DFT results

| Compound | Symmetry | System | Theory | Remark | Result |
|---|---|---|---|---|---|
| KO3Br (11-20) | R3m | 9.1 Å thin film | PBE | - | mean distance to the nearest neighbour 1.913 Å; distance between the film's outermost nuclei 7.928 Å; shortest distance between two atoms 1.686 Å |
| In2AlAs2Sb (010) | Imm2 | 6.5 Å thin film | HSE06 | - | ionization potential 5.0 eV |
| Na2Ti3Cl8 | R3m | neutral Na vacancy (site 1 of 2), 26-atom cell, from the pure elements | r²SCAN | - | defect formation energy 1.5 eV |
| InAlNSb | R3m | - | PET-MAD-S 1.6 (machine-learned potential) | - | bulk modulus 69 GPa |
| W2MoS5Se | Cm | 2D slab, 1L nanosheet | LDA | doubtful | electron affinity 4.4 eV |
| ThNi | Pnma | copper at the nickel position (site 2 of 2), 1 out of 16 | r²SCAN | - | lattice constant a 14.10 Å; lattice constant b 4.266 Å; lattice constant c 5.730 Å; mean distance from the doped site to its 9 nearest neighbours 2.931 Å; change in volume per atom 0.126 % |
| VFePd3Ni3 | P-4m2 | - | vdW-DF-cx | - | net moment 0.7 μB per atom |
| PbSnO2 | P21/m | 2D slab, 2 ML | HSE06@PBE | - | electron affinity 2.7 eV |
| MgTa2O6 (001) | P42/mnm | 18.4 Å thin film | PBE | - | electron affinity 4.6 eV |
| HfSnSiGeO8 | Imm2 | bismuth at the tin position, 1 out of 4 | r²SCAN | - | largest spin moment on one atom 0.151 μB |
| gamma-TiCu (110) | P4/nmm | 6.6 Å thin film | PBE | - | mean distance to the nearest neighbour 2.558 Å; distance between the film's outermost nuclei 4.374 Å; shortest distance between two atoms 2.539 Å |
| antifluorite K2Se (111) | Fm-3m | 8.6 Å thin film | PBE | - | electron affinity 1.2 eV |
| RuCuAl4 | I422 | - | PBEsol | - | lattice constant a 5.953 Å; lattice constant c 5.116 Å; density 4.993 g/cm³; mean distance to the nearest neighbour 2.548 Å; shortest distance between two atoms 2.548 Å |
| ordered Zr0.5Ti0.5O2 (110) | C2/m | 10.9 Å thin film | PBEsol | - | ionization potential 7.2 eV |
| GeSi5 (11-20) | P3m1 | 3.9 Å film with H-terminated surfaces | HSE06@PBE | - | electron affinity 2.6 eV |
| orthorhombic ZnGeN2 (100) | Pna21 | 10.9 Å thin film | HSE06@PBE | - | ionization potential 6.5 eV |